Formula, Symmetry, System, Theory, Remark, Highest optical phonon frequency at Γ [cm⁻¹]
V3Ge2Sn, "Imm2, no. 44", -, GGA-PBEsol, doubtful: it relaxed to a cell whose proportions differ from the given one's by over 8%; without LO-TO splitting, 345
ZrPtCuAl, "F-43m, no. 216", -, HSE06, without LO-TO splitting, 254
MoCr5, "C2/m, no. 12", -, r²SCAN, without LO-TO splitting, 359
ScGaAl2N4, Cmmm, +1.5% uniaxial strain along [100], GGA-PBEsol, without LO-TO splitting, 730
YScInN3, "Imm2, no. 44", -, r²SCAN, without LO-TO splitting, 543
TaRu2Si, "P4/mmm, no. 123", -, PET-OMAD-S (machine-learned potential), without LO-TO splitting, 366
Ti6PtGa, "Pm-3, no. 200", -, PET-MAD-S 1.6 (machine-learned potential), without LO-TO splitting, 289
Sr6AsN, "C2/m, no. 12", uniaxial [100] strain of -2%, CHGNet 0.3.0 (machine-learned potential), without LO-TO splitting, 182